First-principles data

r2SCAN on HSE06 geometries predicts that Li on Ga's site next to N on O's site in β-Ga2O3 (space group C2/m) (charge +2, spin 1/2, on the Ga site with 4 O at a mean 1.84 Å and the O site with 3 Ga at a mean 1.87 Å, about C1 symmetry, nucleus: O with 4 Ga at 1.88 to 2.10 Å, 3.63 Å from the atom with the most spin) has a quadrupole coupling eQVzz/h of ¹⁷O of -2.41 MHz and a net spin on the atom (in its Voronoi cell) of 0.008 electrons. DFT-HSE06 predicts that a pair made of an O vacancy and an Al atom occupying a Zr lattice site in ordered Hf0.5Zr0.5O2 (space group Pc, No. 7) (polar orthorhombic phase, Hf and Zr in alternate (001) planes, charge 0, spin 1/2, on the O site with 2 Hf and 2 Zr at a mean 2.19 Å, about C1 symmetry, nucleus: O with 2 Hf at 2.11 to 2.19 Å and 2 Zr at 2.19 to 2.36 Å, 4.11 Å from the atom with the most spin) (remark: the sign means little, as η is near 1) has a quadrupole coupling eQVzz/h of ¹⁷O of 1.27 MHz and a field-gradient asymmetry η of 0.98. r2SCAN on HSE06 geometries predicts that a S atom occupying an O lattice site in baddeleyite (ZrO2) (charge -1, spin 1/2, on the O site with 3 Zr at a mean 2.09 Å, about C1 symmetry, nucleus: O with 4 Zr at 2.15 to 2.28 Å, 2.15 Å from the atom with the most spin) has a quadrupole coupling eQVzz/h of ¹⁷O of -0.36 MHz and a net spin on the atom (in its Voronoi cell) of 0.061 electrons. PBEsol on HSE06 geometries gives a pair made of a Si atom occupying an Al lattice site and a Ga atom occupying an Al lattice site in alpha-Al2O3 (charge 0, spin 1/2, about C3 symmetry, nucleus: O with 4 Al at 1.82 to 2.02 Å, 4.17 Å from the atom with the most spin, mean of 3 alike) (remark: this charge is never the stable one; the sign means little, as η is near 1) a quadrupole coupling eQVzz/h of ¹⁷O of 2.04 MHz. r2SCAN on HSE06 geometries gives a pair made of a H interstitial defect and a W atom occupying a Hf lattice site in monoclinic HfO2 (charge 0, spin 1/2, about C1 symmetry, nucleus: O with 2 Hf at 2.04 to 2.14 Å, 1 W at 2.06 Å and 1 H at 2.07 Å, 2.06 Å from the atom with the most spin) a quadrupole coupling eQVzz/h of ¹⁷O of -3.43 MHz and a net spin on the atom (in its Voronoi cell) of 0.038 electrons. r2SCAN on HSE06 geometries predicts that a pair made of an O vacancy and a Ge atom occupying an Y lattice site in cubic Y2O3 (space group Ia-3, No. 206) (charge -2, spin 1/2, on the Y site with 6 O at a mean 2.28 Å, about C1 symmetry, nucleus: O with 3 Y at 2.11 to 2.19 Å, 3.3 Å from the atom with the most spin) has a quadrupole coupling eQVzz/h of ¹⁷O of 1.23 MHz and a net spin on the atom (in its Voronoi cell) of 0.027 electrons. r2SCAN on HSE06 geometries gives a Co atom occupying a Ge lattice site in rutile GeO2 (space group P42/mnm, No. 136) (charge 0, spin 1/2, about D2h symmetry, nucleus: O with 3 Ge at 1.87 to 1.91 Å, 3.35 Å from the atom with the most spin, mean of 4 alike) a quadrupole coupling eQVzz/h of ¹⁷O of 7.85 MHz and a net spin on the atom (in its Voronoi cell) of 0.002 electrons. PBEsol on HSE06 geometries gives a pair made of a Si-on-Hf antisite defect and a La atom occupying a Hf lattice site in hafnon (HfSiO4) (charge -2, spin 1/2, about C1 symmetry, nucleus: O with 1 Si at 1.63 Å and 1 Hf at 2.09 Å, 2.2 Å from the atom with the most spin) (remark: the sign means little, as η is near 1) a quadrupole coupling eQVzz/h of ¹⁷O of 2.96 MHz. DD-PBE0 on HSE06 geometries gives Al on Si's site next to interstitial H in ZrSiO4 (space group I41/amd) (charge -1, spin 1/2, about C1 symmetry, nucleus: O with 1 Si at 1.61 Å and 2 Zr at 2.17 to 2.19 Å, 2.17 Å from the atom with the most spin) (remark: this charge is never the stable one; the sign means little, as η is near 1) a quadrupole coupling eQVzz/h of ¹⁷O of -2.79 MHz. r2SCAN on HSE06 geometries gives a pair made of a Se atom occupying an As lattice site and an O atom occupying an As lattice site in zinc blende GaAs (space group F-43m, No. 216) (charge +1, spin 1/2, about Cs symmetry, nucleus: O with 3 Ga at 2.01 to 2.02 Å, part of the defect, 2.98 Å from the atom with the most spin) (remark: this charge is never the stable one) a quadrupole coupling eQVzz/h of ¹⁷O of 6.70 MHz and a net spin on the atom (in its Voronoi cell) of 0.085 electrons. r2SCAN on HSE06 geometries predicts that a Co atom occupying a Ti lattice site in anatase TiO2 (charge 0, spin 1/2, about C2v symmetry, nucleus: O with 1 Co at 1.88 Å and 2 Ti at 1.94 to 2.00 Å, 1.88 Å from the atom with the most spin, mean of 2 alike) (remark: a lower, rearranged state exists) has a quadrupole coupling eQVzz/h of ¹⁷O of -5.55 MHz and a net spin on the atom (in its Voronoi cell) of 0.032 electrons. r2SCAN on HSE06 geometries gives a pair made of a Zr atom occupying a Si lattice site and a Zr atom occupying a Si lattice site in low quartz (SiO2) (charge -1, spin 1/2, about C1 symmetry, nucleus: O with 1 Si at 1.58 Å and 1 Zr at 1.97 Å, 3.69 Å from the atom with the most spin) (remark: a lower, rearranged state exists) a quadrupole coupling eQVzz/h of ¹⁷O of -2.71 MHz and a net spin on the atom (in its Voronoi cell) of 0.064 electrons. r2SCAN on HSE06 geometries gives a pair made of an In atom occupying a Zn lattice site and a Cu atom occupying a Zn lattice site in wurtzite ZnO (charge +1, spin 1/2, about C1 symmetry, nucleus: O with 1 Cu at 1.93 Å and 3 Zn at 1.98 to 1.99 Å, 1.93 Å from the atom with the most spin) a quadrupole coupling eQVzz/h of ¹⁷O of -2.07 MHz and a net spin on the atom (in its Voronoi cell) of 0.106 electrons. r2SCAN on HSE06 geometries predicts that S on O's site in MgO (space group Fm-3m) (charge +1, spin 1/2, about D2h symmetry, nucleus: O with 6 Mg at 2.10 to 2.14 Å, 3.0 Å from the atom with the most spin, mean of 8 alike) has a quadrupole coupling eQVzz/h of ¹⁷O of -0.55 MHz and a net spin on the atom (in its Voronoi cell) of 0.025 electrons.